Calculated properties

Compound, Symmetry, System, Functional, Remark, Result
clean Ir(111), -, "Cl atom (bonded to W, and to Ir of the surface; Cl-W 2.55 Å, Cl-surface Ir 2.40 Å; one of 2 alike) of intact adsorbed WCl5, coverage 0.98 per nm²", PBEsol ΔSCF on r²SCAN+rVV10 geometries, not checked against measurements, "BE(Cl 2p3/2) + Φ(adsorbate-free surface) − BE(Cl 2p3/2, Cl bonded to H in HCl gas) -3.43 eV"
non-crystalline In-Ga oxide of metal composition In:Ga = 1:5, -, "Ga atom (neighbours O at 1.80, 1.84, 1.84 and 1.85 Å; nearest metal Ga at 2.90 Å; 2.68 Å from the defect) at an O vacancy (charge +2; the missing O was bonded to 3 Ga; nearest metals Ga at 2.1 Å, Ga at 2.3 Å, Ga at 2.7 Å, Ga at 2.7 Å and Ga at 3.8 Å)", r²SCAN, "not checked against measurements; a learned potential made the glass; without the cell's charged background, about 0.2 eV higher per unit of positive charge; with the core hole its sign may differ", "initial-state contribution to the Ga 1s binding energy shift from the average over Ga atoms in the defect-free film 0.36 eV; Ga 1s binding energy shift in the initial-state approximation, relative to the same atom without the defect 0.78 eV"
orthorhombic HfO2, Pca21, "La at the Hf position (LaHf), net spin 3 μB at charge +2 and 2 μB at charge +1", HISS, the same atoms are lower as another defect; the spin is unsure, total mass-weighted distortion ΔQ (+2/+1) 3.32 amu^½ Å; peak atomic displacement for the +2/+1 charge-state pair 0.19 Å
interstitial oxygen near the interface between amorphous SiO2 and amorphous InGaZnO4 in model 2, -, "1.9 Å into the amorphous SiO2 from interface 2, bonded to 1 O at charge +1, bonded to 1 In + 1 Si at charge -2", HISS, one site in one model; includes a wider rearrangement of the stack; the defect moves or rebonds away from this site; not converged with the cell's size; the same calculation in HSE06 missed its lab check, "E(0/-2) − E_V, with E_V of amorphous InGaZnO4 1.92 eV"
bilayer of a-Al2O3 on top of a-InGaZnO4, -, Al atom (bonded to 4 O at 1.72 to 1.87 Å; bonded to the added O; 3.8 Å into the amorphous Al2O3 from the interface) at interstitial O (charge 0; 2.3 Å into the amorphous Al2O3 from the interface) in a stack, PBEsol ΔSCF on HSE06 geometries, atoms' shifts narrowly missed their lab check; one small model of the interface; includes a wider rearrangement of the stack; atoms move off their sites; the frozen core made Al's shifts 12% off in test molecules, "Al 2p core-electron binding energy shift (ΔCEBE), zeroed at the interior average of the amorphous Al2O3 film without the defect 0.34 eV; Al 2p ΔBE (initial-state part, ref. mean BE inside a-Al2O3 without the defect) 0.29 eV; final-state contribution to the Al 2p core-level shift relative to the mean line inside defect-free amorphous Al2O3 0.05 eV"
SiO2 on Si0.75Ge0.25(001) strained to Si, -, O atom (bonded to 1 H at 1.05 Å and 2 Si at 1.72 to 1.73 Å; bonded to the added H; 4.2 Å into the amorphous SiO2 from the interface) at interstitial H (charge +1; 4.8 Å into the amorphous SiO2 from the interface) in a stack, PBEsol ΔSCF on HSE06 geometries, atoms' shifts narrowly missed their lab check; one small model of the interface; the alloy is an ordered stand-in, defect-induced shift in the O 1s binding energy of the same atom 2.93 eV; initial-state component of the O 1s CLS vs. the same atom in the defect-free cell 2.95 eV; contribution of final-state screening to the oxygen 1s XPS shift compared with the same atom without the defect -0.02 eV
"slab model of the monoclinic Hf0.5Zr0.5O2 (-111) surface (P21/c, free-standing, 6 cation layers)", -, "Hf and Zr in alternate planes, bare, doped with 1 Mg for Hf and 1 O vacancy per 44 Å² cell, dopants in the outermost cation layer", one-shot HSE06 on r²SCAN+rVV10 orbitals and geometries, not checked against measurements, "E_sol(Mg), rock-salt MgO consumed, monoclinic HfO2 released 0.261 eV per Mg"
tetragonal TaAl3, I4/mmm, "D022 structure, in shear on (110) along [1-11], other stresses relaxed", GGA-PBEsol, past the first instability in r2SCAN, true shear stress τ at γ = 21% 13.8 GPa; true shear stress τ at γ = 22.8% 13.7 GPa; true shear stress τ at γ = 24.5% 12.9 GPa
(CH3)2NNH2* dissociation into N(CH3)2* and NH2* on Cl-precovered Mo(110) (8.0 Cl/nm²), -, 1.12 nm² cell, RPBE//rev-vdW-DF2, "the layer rearranges into a higher form than its reference, and a lower one may exist; the barrier may be too high, as the path starts above the reactants' lowest state; the reactant is unbound in this method, so this means little", activation barrier relative to the adsorbed reactant 1.44 eV
Zn_5 cluster adsorbed on Ti(0001), -, unreacted with the surface, GGA-PBEsol, "the same calculation in r2SCAN+rVV10 missed its lab check; a larger cell may hold a lower, longer shape; the program warned about an electronic state; the slab's magnetism may be an artefact; the heaped form may be barely stable, or a saddle", ΔE(upright or heaped − flat-lying) 1.28 eV
the aqueous cleavage of the In-Sb bond of InCl2(H2O)-SbH2 (a cluster model of InSb) by acid hydrolysis with H3O⁺, -, "3 further explicit waters, etchant at 1 mol/L, hydrolysis", ωB97M-V/SMD//B3LYP-D4, "this method missed its lab check; the change with temperature is unreliable; the metal has fewer neighbors than in many solids, so may react far more easily than its film; the metal may hold too few waters; ωB97M-V's barriers on metals are below measured ones", log10 of the reaction rate per bond in 1/s from the Eyring equation at 80 °C with 1 M etchant -4.0; log10 of the reaction rate per bond in 1/s from the Eyring equation at 160 °C with 1 M etchant -2.7
wurtzite ZnO, P63mc, "Mo on Zn's site, charge +2, spin 1, about C3v symmetry, nucleus: O with 4 Zn at 1.92 to 1.99 Å, 4.35 Å from the atom with the most spin, mean of 6 alike", PBEsol on HSE06 geometries, -, ¹⁷O hyperfine coupling (A_xx + A_yy + A_zz)/3 -2.19 MHz; anisotropic ¹⁷O hyperfine coupling constant b (A∥ = a + 2b) -0.30 MHz; ¹⁷O quadrupolar coupling constant C_Q -0.55 MHz; Voronoi atomic spin population ρ 0.003 electrons
β-Si3N4, -, "B at the Si position adjacent to C at the Si position (BSi–CSi), net spin 2 μB at charge +1 and 1 μB at charge 0, in a metastable form at charge 0", r²SCAN, "from an extrapolated curve; such barriers missed their lab check, and real ones can be far lower", "Marcus-theory energy barrier to hole capture, initial charge 0 0.08 eV"
gaseous GaCl2(OH), -, name: dichloro(hydroxo)gallium, binary-encounter-Bethe (BEB) theory on G0W0 levels//ωB97X-D3(BJ), not checked against measurements, total cross section for ionization by electron impact at 15 eV 1.17 Å²; total cross section for ionization by electron impact at 20 eV 3.67 Å²; total cross section for ionization by electron impact at 30 eV 7.07 Å²; total cross section for ionization by electron impact at 50 eV 10.0 Å²; total cross section for ionization by electron impact at 70 eV 10.8 Å²; total cross section for ionization by electron impact at 100 eV 10.7 Å²
a regular Si atom (as a self-trapping site) near the interface of La-doped HfO2/SiO2 on Si(001), -, "0.3 Å into the amorphous HfO2 from interface 3, the second interface of SiO2 with HfO2, at a site bonded to 5 O, Fermi level at the VBM of Si", r²SCAN, one site in one model; a lower state of another sort isn't counted; not checked against measurements, "relative formation energy at q = 0, referenced to the neutral site as built 0.00 eV"
substitutional Ge on an Hf site near the amorphous HfO2/amorphous SiO2 interface, -, "0.1 Å into the amorphous HfO2 from interface 2, at a site bonded to 7 O", HSE, one site in one model; shallow levels aren't counted; includes a wider rearrangement of the stack, "q(E_F = E_VBM), a-HfO2 2 e; charge state of lowest formation energy at the conduction band minimum of amorphous HfO2 -2 e"